At the SCAN level, ordered Al<sub>0.75</sub>In<sub>0.25</sub>N (Pm-3m) (-3% uniaxial strain along [110], other dimensions held) (remark: doubtful) shows a hole mass (harmonic mean over directions) of 0.411 m_e.